1. H<sub>3</sub>PO<sub>4</sub>-induced splitting of the Si–N bond in a water-solvated silicon nitride cluster (Si(NH<sub>2</sub>)<sub>2</sub>(OH)-NHSiH<sub>3</sub>), plus 2 explicit H2O, etchant conc. 1 M, proceeding associatively: ωB97M-V/SMD//B3LYP-D4 (remark: this method missed its lab check) ΔE(IM3, adduct) relative to separated reactants -146.3 kJ mol⁻¹, E<sub>el</sub>(TS4, Si–N cleavage) − E<sub>el</sub>(separated reactants) -104.8 kJ mol⁻¹, ΔE<sub>elec</sub> of the product complex vs. separated reactants -112.3 kJ mol⁻¹
2. the reaction CH3CHCHC* → CH2CHCHC* + H* on Al/Cu-terminated θ-CuAl2(101): RPBE//rev-vdW-DF2 activation energy (E<sub>a</sub>) relative to the adsorbed reactant state 1.34 eV
3. amorphous In-Ga-Zn oxide (In:Ga:Zn = 3:1:2), O atom (of a hydroxyl; neighbours Zn at 2.07 Å (which has 4 O), Zn at 2.07 Å (4 O), In at 2.26 Å (6 O); H at 0.967 Å; 0.97 Å from the defect) at an O vacancy holding two H (charge +2; as one H on metal and a hydroxyl; the missing O was bonded to 4 In; nearest metals In at 2.1 Å, In at 2.3 Å, In at 2.3 Å, In at 2.6 Å and Ga at 3.5 Å): LAK ΔSCF on r2SCAN geometries (remark: a learned potential made the glass; without the cell's charged background, about 0.2 eV higher per unit of positive charge) ΔBE(O 1s) relative to the O mean in the defect-free film 2.06 eV
4. hydroxylated α-cristobalite SiO<sub>2</sub>(101) (single silanols, 4.9 OH/nm²), C atom (in a molecule with no bond to the surface; bonded to 3 H and N; one of 10 alike) of intact adsorbed Ta(NMe2)5, θ = 0.61 nm⁻²: r2SCAN ΔSCF on r2SCAN+rVV10 geometries (remark: its lab check passed, but had no case like this; at best metastable, as a reacted form is lower) E<sub>B</sub>(C 1s) (adsorbate-free surface E<sub>vac</sub> = 0, calibrated to one experimental line) 290.52 eV
5. clean p(2×2)-reconstructed Si<sub>0.5</sub>Ge<sub>0.5</sub>(100) surface with asymmetric dimers, Cl atom (in Cl3Ti; bonded to Ti) of reacted TiCl4 (split into Cl3Ti (on Ge and Si) and Cl (on Si)), θ = 0.82 nm⁻²: r2SCAN on r2SCAN+rVV10 geometries (remark: one random arrangement of the alloy; other products may be lower; less sure, as electrons probably drifted into a level that the hole pulls down) Bader charge of Cl with the core hole (hole charge included) 0.08 e, increase in the adsorbate's Bader electron population with the core hole (an overestimate of the charge transfer) 0.53
6. a-In–Ga–Zn–O with cation ratio In:Ga:Zn = 4:1:1, O atom (bonded to 2 In, 1 Ga and 1 Zn; 3.07 Å from the defect) at an O vacancy (charge +2; the missing O was bonded to 3 In; nearest metals In at 2.3 Å, In at 2.4 Å, In at 2.8 Å, In at 3.6 Å and In at 3.6 Å): LAK on r2SCAN geometries (remark: such values missed their lab check; a learned potential made the glass; includes a lasting rearrangement of the glass) nuclear quadrupole coupling constant C_Q of ¹⁷O -3.48 MHz
7. aqueous oxidation of the Si-Si bond of SiF-Si across the dimer of a nine-atom cage cut from Si(100) and capped with H (a cluster model of silicon) by HO2⁻, extra explicit H2O: 3, etchant: 1 mol/L, reaction type: multistep oxidation: PBE0-D3(BJ)/SMD//B3LYP-D4 (remark: this method missed its lab check; no saddle was found, so a constrained structure stands in for it) G(TS1) − G(separated reactants) for Si–O formation at 25 °C 30.9 kJ mol⁻¹
8. H interstitial near the Si<sub>2</sub>N<sub>2</sub>O–Si(001) interface, depth of 0.1 Å in amorphous Si<sub>2</sub>N<sub>2</sub>O from interface 2, 1 N neighbor(s) in charge state +1, 1 Si neighbor(s) in charge state -1: TASK (remark: one site in one model; shallow levels aren't counted; its depth differs with its charge) most stable defect charge state with the Fermi energy at the top of the silicon valence band 1 e, stable charge state at the Si CBM -1 e
9. pristine (-111) facet of m-ZrO<sub>2</sub>, C atom (bonded to O and W; one of 5 alike) of intact adsorbed W(CO)6, θ = 0.75 nm⁻²: PBEsol ΔSCF on r2SCAN+rVV10 geometries (remark: its lab check passed, but had no case like this) E<sub>B</sub>(C 1s) (adsorbate-free surface E<sub>vac</sub> = 0, calibrated to one experimental line) 291.42 eV
10. dissociation of adsorbed SiClOCH<sub>3</sub> into adsorbed CH<sub>3</sub>O and SiCl on Si-terminated ZrSi<sub>2</sub>(021) (lattice parameters c < a < b): RPBE//rev-vdW-DF2 (remark: not checked against measurements) ΔE<sub>r</sub> (each adsorbed species calculated separately) -0.63 eV
11. the reaction SiH2Cl2* → SiH2Cl* + Cl* on Ni-terminated δ-Ni2Si(100) (axes b < a < c) precovered with 2.9 CH2CHCH2 per nm², 1.05 nm² cell: harmonic transition-state theory on RPBE//rev-vdW-DF2 (remark: the layer rearranges into a higher form than its reference, and a lower one may exist) log10 k<sub>f</sub>(200 °C) in s⁻¹ 1.1, log10 k<sub>f</sub>(300 °C) in s⁻¹ 3.2, log10 k<sub>f</sub>(400 °C) in s⁻¹ 4.6, log₁₀(k_−1/s⁻¹), reverse step, per site with θ = 1 for each reacting adsorbate, T = 300 °C 3.1, log10 of the reactive sticking coefficient at 300 °C, neglecting site blocking by the layer -13.7
12. a-In–Ga–Zn–O with cation ratio In:Ga:Zn = 1:4:1, O atom (neighbours Ga at 1.88 Å (which has 4 O), Zn at 2.03 Å (4 O), Zn at 2.03 Å (4 O), In at 2.14 Å (6 O)), quenched structure 1, no defects, broadening of 1 eV, energy axis shifted so the ZnO peak matches experiment: r2SCAN with a full core hole (remark: such values missed their lab check; a learned potential made the glass) oxygen K-edge XAS onset (0.25 Mb cross-section threshold) 532.57 eV, spectral centroid E<sub>c</sub> of the oxygen K-edge absorption in the range 528 to 548 eV 538.90 eV, location of the 1st of 2 maxima in the O K-edge absorption cross-section 534.1 eV, O K-edge absorption peak energy (2nd of 2 peaks) 536.8 eV
13. gas-phase dissociative ionization e⁻ + P(NH2)(NHtBu)2 → P(NHtBu)2⁺ + NH2 + 2 e⁻: PBE0-D3(BJ)//ωB97X-D3(BJ) (remark: not checked against measurements) 0 K thermochemical threshold energy 8.51 eV
14. perovskite BaTiO<sub>3</sub> where K substitutes for 1 Ba and Ta substitutes for 1 Ti, per 8 formula units, one fully relaxed SQS supercell, Cm symmetry, a<sub>pc</sub> ≤ b<sub>pc</sub> ≤ c<sub>pc</sub>: PBEsol on r2SCAN+rVV10 geometries (remark: not checked against measurements) ⟨Z*<sub>aa</sub>⟩ of Ba 2.78 e, mean Born effective charge Z*<sub>bb</sub> of Ba 2.78 e, mean cc component of the Born effective charge tensor of Ba 2.79 e, ⟨Z*<sub>aa</sub>⟩ of K 1.22 e, mean Born effective charge Z*<sub>bb</sub> of K 1.22 e, mean cc component of the Born effective charge tensor of K 1.20 e
15. subsurface interstitial C under the Al-terminated Al3Ti(110) surface, 1.4 C atoms/nm², most stable site 2.15 to 5 Å deep: RPBE on rescaled rev-vdW-DF2 geometries (remark: the same calculation in rev-vdW-DF2 missed its lab check on pure metals) absorption energy (C referenced to gas-phase CH<sub>4</sub> − 2 H<sub>2</sub>, negative = exothermic) 1.86 eV, energy relative to the C adatom -0.68 eV
16. ordered Mg<sub>0.25</sub>Zn<sub>0.75</sub>Se in P-43m, No. 215, C at the Zn position (CZn), alloy with an ordered atomic arrangement: DD-RSH-CAM shortest C–Se bond length, q = +2 2.01 angstrom, C displacement from the ideal lattice site, charge state +2 0.04 angstrom, shortest C–Se bond length, q = +1 1.94 angstrom, C displacement from the ideal lattice site, charge state +1 0.50 angstrom, shortest C–Se bond length, q = 0 2.28 angstrom, C displacement from the ideal lattice site, charge state 0 0.01 angstrom
17. the transition state of the gas-phase ligand exchange Rh(Me-amd)(CO)2 + SiH3N(CH3)2 → Rh(N(CH3)2)(CO)2 + SiH3N(C(CH3)(NCH3))(CH3), singlet path, step 1 of 2; Me-amd: N,N'-dimethylacetamidinate: ωB97X-D3(BJ) Rh-N internuclear distance for the bond broken in going from reactants to products 2.07 angstrom, Rh-N MBO (bond broken on reaction) 0.63, Si-N internuclear distance for the bond broken in going from reactants to products 1.78 angstrom, Si-N MBO (bond broken on reaction) 0.91, Rh–N distance (bond formed in the reaction) 2.35 angstrom, Rh-N MBO (bond formed on reaction) 0.19
18. reaction La(NCO)<sub>3</sub>(g) + e⁻ → La(NCO)<sub>2</sub>⁺(g) + NCO(g) + 2e⁻: CCSD(T)//ωB97X-D3(BJ) (remark: not checked against measurements) 0 K thermochemical threshold energy 11.00 eV
19. the reaction Zr(C2H5)Cp2Cl* → ZrCp2Cl* + C2H5* on Al-terminated D023-ZrAl3(110): RPBE//rev-vdW-DF2 (remark: this method puts whole depositions too far uphill) ΔE<sub>r</sub> (each adsorbed species calculated separately) -0.45 eV
20. bare rutile SnO<sub>2</sub>(110), ordered monolayer of the amine C10H6F17N (R-NH2 → RNH2*, R = 1H,1H,2H,2H-perfluorodecyl), 2.33 molecules/nm², 1 per cell: rev-vdW-DF2 (remark: this kind of calculation missed its lab check; sensitive to the slab's thickness; such tilts were far too large) cant angle of the chains from the surface normal 56 °
21. zinc blende indium phosphide in F-43m, No. 216, vacancy–S complex (VIn–SP), charge -2, atom: S with 3 In at 2.55 Å, part of the defect: HSE06 ΔSCF on r2SCAN geometries (remark: such values missed their lab check, which had only other elements; one k-point can split like atoms by about 0.3 eV) S 2p core-level shift with respect to S_P in the +1 charge state -1.27 eV
22. monoclinic hafnium oxide, Ta–In complex (TaHf–InHf), charge -1, spin 1/2, about C1 symmetry, nucleus: O with 3 Hf at 2.12 to 2.27 Å and 1 Ta at 2.18 Å, 2.18 Å from the atom with the most spin: r2SCAN on HSE06 geometries (remark: in a test radical the isotropic part was over 25% off the all-electron value) ¹⁷O isotropic hyperfine coupling constant -2.37 MHz, axial component of the ¹⁷O hyperfine tensor, (A∥ − A<sub>iso</sub>)/2 -3.12 MHz
23. a shorted capacitor of wurtzite Al0.67Sc0.33N (0001) between Mo(110) electrodes, 8 cation planes thick, ordered alloy with zigzag chains of the rarer cation, bcc Mo strained to fit the film, single domain, with Si in place of all the outermost cations at its top interface, at the bottom electrode: TASK on r2SCAN+rVV10 geometries (remark: the same calculation in r2SCAN+rVV10 missed its lab check; an interface reacted; includes any change in the interface's bonding) change in electron barrier height on polarisation reversal (pointing away from the electrode minus towards it) -0.36 eV
24. amorphous Ga-Zn oxide (Ga:Zn = 1:5), Zn atom (bonded to 4 O; 2.46 Å from the defect) at interstitial H (charge +1; as a hydroxyl; nearest metals Zn at 2.5 Å, Zn at 2.5 Å, Ga at 2.7 Å, Zn at 2.9 Å and Zn at 3.3 Å): HSE06 on r2SCAN geometries (remark: such values missed their lab check; a learned potential made the glass) C_Q (e²qQ/h) of ⁶⁷Zn -14.7 MHz